[DFT-LDA] carbon dioxide phase I: energy of formation = -1.44 eV/atom
[DFT (PBEsol)] Ca₂PtSn (P4/mmm, no. 123): energy of formation = -0.76 eV/atom
[DFT (PBEsol)] Nd₂AuZnSi₂ (P6̄m2, no. 187): energy of formation = -0.70 eV/atom
[r2SCAN+rVV10] BS (boron monosulfide) (P3̄m1, no. 164): energy of formation = -0.54 eV/atom
[DFT (PBEsol)] Na₂CdThTe₄ (P2/m, no. 10): energy of formation = -0.86 eV/atom
[r2SCAN meta-GGA] Ti₂PdAl₈ (P4/mmm, no. 123): energy of formation = -0.45 eV/atom
[optPBE-vdW] MgYZn₄ (P6/mmm, no. 191): energy of formation = -0.32 eV/atom
[PET-OMat-S (machine-learned potential)] Zr₂AuGa (Pmm2, no. 25): energy of formation = -0.50 eV/atom
[SevenNet-l3i5 (machine-learned potential)] CaGaGeH (P3m1, no. 156): energy of formation = -0.42 eV/atom
[HSE06 hybrid DFT] PdGeF₆ (R3̄m, no. 166) (remark: doubtful: it includes the strain energy of another functional's geometry): energy of formation = -1.48 eV/atom
[MACE-MPA-0 (machine-learned potential)] Ba₂LuO₃Cl (P4/nmm, no. 129): energy of formation = -3.12 eV/atom
[DFT (PBEsol)] CdV₂O₆ (cadmium metavanadate) (Amm2, no. 38): energy of formation = -2.05 eV/atom
[DFT (PBEsol)] TaGe (Pnma, no. 62): energy of formation = -0.15 eV/atom
[r2SCAN-L] Ti₂FeIr₂NiAl₂ (P4̄m2, no. 115): energy of formation = -0.82 eV/atom
[PBEsol+D3(BJ)] Al2B2P3As (P3m1) (remark: doubtful: it includes the strain energy of another functional's geometry): energy of formation = -0.10 eV/atom
[r2SCAN meta-GGA] GaAl4As5 (I-4m2): energy of formation = -0.59 eV/atom
[DFT (PBEsol)] TiWSSe₃ (P3m1, no. 156) (remark: doubtful: it includes the strain energy of another functional's geometry): energy of formation = -0.78 eV/atom
[WC] CaLa₂Mg (P4/mmm, no. 123): energy of formation = 0.01 eV/atom
[MACE-MPA-0 (machine-learned potential)] MnReIr10 (C2/m): energy of formation = -0.12 eV/atom
[MS1] RbCa₄P₂As (P4/mmm, no. 123): energy of formation = -0.93 eV/atom
[SevenNet-0+D3(BJ) (machine-learned potential)] Cs3Rb2AuSb2 (R-3m): energy of formation = -0.48 eV/atom
[DFT-LDA] ScAlN2 (Pmc21): energy of formation = -2.04 eV/atom
[HSE06 hybrid DFT] TaGa₂Al (I4̄m2, no. 119): energy of formation = -0.33 eV/atom
[TPSS] NbNiAl (F4̄3m, no. 216): energy of formation = -0.29 eV/atom